Calculated properties

aluminum hafnium zirconium carbide (Al4HfZr2C6) (#166), neutral native zirconium interstitial, 52 atoms per supercell / r2SCAN / density of states within about 0.4 eV of the Fermi energy 0.066 states/eV per atom
Ta2WMoSe8 (P-6m2), neutral Se vacancy (site 2 of 4), 36-atom cell / HSE06 / density of states within about 0.4 eV of the Fermi energy 0.313 states/eV per atom
barium platinum palladium bromide (Ba4PtPdBr2) (#10) / vdW-DF-cx / density of states within about 0.4 eV of the Fermi energy 0.516 states/eV per atom
MgLa2Zn3Al4 intermetallic (#21) / r2SCAN / density of states within about 0.4 eV of the Fermi energy 0.313 states/eV per atom
AlZr3C2 MAX phase (#194), magnesium atom occupying an aluminum lattice site, 1 out of 6 / HSE12 / density of states within about 0.4 eV of the Fermi energy 0.246 states/eV per atom
titanium nickel silicide (TiNi2Si3) (#139), zinc atom occupying a nickel lattice site (5-fold site), 1 out of 16 / r²SCAN+rVV10 / density of states within about 0.4 eV of the Fermi energy 0.429 states/eV per atom
Pt4Cu3 intermetallic (#146) / r²SCAN+SOC / density of states within about 0.4 eV of the Fermi energy 0.733 states/eV per atom
HfW2TiO8 (Imm2), neutral Hf-on-W antisite (site 1 of 2), 36-atom cell / r2SCAN / density of states within about 0.4 eV of the Fermi energy 0.285 states/eV per atom